Calculated properties

Formula; Space group; Case; Functional; Remark; Result
MgZrRh; Pnma; (001) surface, 12.2 Å film; PBEsol; -; vacuum work function 3.5 eV
platinum palladium nickel germanide (Pt₄PdNi₃Ge₈); Cm, #8; Cu(Ni) center (site 3 of 3), 1 in 6; r²SCAN; -; substitution energy 0.9 eV
nickel tantalum oxide (NiTaO₄); I4₁md, #109; (110)-oriented surface, 9.3 Å film; PBEsol; -; E_vac − E_CBM 6.8 eV
Mg-Pd compound MgPd₂; Pnma, #62; -; HSE06; doubtful: it includes the strain energy of another functional's geometry; ΔE_f -0.8 eV per atom
Mg₃SnSTeSe₂; Cm, #8; -; r²SCAN; -; "m_h* (harmonic average over directions) 0.432 m0; median photon energy hν for optical transitions 4.343 eV; mixing enthalpy with respect to Cm Mg₃SnSSe₃ and Cm Mg₃SnSTe₃ 12.71 meV per atom"
stannite Cu₂HgGeS₄; -; Si(Hg) center, 1 in 4; r²SCAN; doubtful: the moment doesn't fit the electron count, so bands are partly filled on this k-mesh; "M_tot per cell 0.667 μB; highest spin magnetic moment among all atomic sites 0.064 μB"
Nb2PdAl3; P63/mmc; (10-10) surface, 13.5 Å film; r²SCAN; -; "avg. NN distance r_NN 2.605 Å; film thickness t from the outermost nuclear positions 12.28 Å; minimum interatomic distance 2.428 Å"
W-Cr compound WCr₄; I4/m, #87; (110)-oriented surface, 13.7 Å film; vdW-DF-C09; -; DOS within ~0.2 eV of E_F 0.768 states/eV per atom
Ni-Au-Sn compound Ni₂AuSn₂; P3m1, #156; -; SevenNet-0 (machine-learned potential); -; ΔE_f -0.2 eV per atom
Mg-Ni compound MgNi₃; P4̄m2, #115; -; r²SCAN; -; "cell length a 4.694 Å; c-axis length 6.658 Å"
ordered In₀.₈Al₀.₂Sb; I4̄, #82; Cd(Al) center, 1 in 4; HSE06; doubtful: it includes the strain energy of another functional's geometry; substitution energy 0.8 eV
HfSn₂S₃Se₃; -; neutral Sn(Se) center (next to 2 Hf and 1 Sn) in a sheet, 27-atom cell; rVV10; doubtful; ionization energy 5.5 eV
ordered Nb₂Se₀.₅S₀.₅; Imma, #74; -; MS-PBEl; doubtful: it includes the strain energy of another functional's geometry; mixing enthalpy with respect to P4/nmm Nb₂Se and P4/nmm Nb₂S 1.658 meV per atom
InGaSSe; P3m1, #156; free-standing 2D crystal, 1 layer; r2SCAN+D3(BJ)-ATM; -; electron band mass 0.21 m0
barium scandium tin oxide (Ba₂ScSnO₆); P4/mmm, #123; -; HSE06; -; DOS within ~0.4 eV of E_F 0.572 states/eV per atom
yttrium scandium nitride (YSc₂N₃); Cmcm, #63; Si(N) center (next to 2 Sc and 3 Y), 1 in 18; RS-DDH; -; "calculated widest gap in the density of states around E_F 1.100 eV; calculated E_gap (HOMO-LUMO) 1.100 eV; M_tot per cell 1 μB; highest spin magnetic moment among all atomic sites 0.350 μB"
chalcopyrite-type CuPN₂; -; Cu-site vanadium, 1 in 8; PBEsol+DMFT; -; "maximum long-time d-shell magnetic moment in the paramagnetic phase 3.625 μB; maximum instantaneous local moment of a d shell 3.712 μB"
lanthanum nickel antimonide (LaNiSb₂); P4/nmm, #129; Al(Ni) center, 25% Al; r²SCAN; -; DOS within ~0.4 eV of E_F 0.536 states/eV per atom
hafnium zirconium titanium selenide (Hf₂Zr₂TiSe₁₀); Cm, #8; free-standing 2D crystal, 2 layers; r²SCAN; -; E_vac − E_CBM 5.3 eV
La4GaSb; C2/c; (100) surface, 8.2 Å film; r²SCAN; -; vacuum work function 2.6 eV
ScBiSb₂Se₆; -; neutral v(Sb) center (3-fold site) in a sheet, 20-atom cell; PBEsol; doubtful; vacuum work function 5.8 eV
nickel indium antimonide (Ni₆InSb); P6̄m2, #187; neutral In(Ni) center (site 2 of 2), 24-atom cell; HSEsol; -; DOS within ~0.4 eV of E_F 0.408 states/eV per atom
Sc2ZrO; P63/mmc; (11-20) surface, 4.7 Å film; HISS; -; calculated bandgap 0.0 eV
palladium platinum silicide (PdPtSi₄); Fdd2, #43; -; LAK; doubtful: it includes the strain energy of another functional's geometry; mixing enthalpy with respect to Pnnm PtSi₂ and Pnnm PdSi₂ -1.188 meV per atom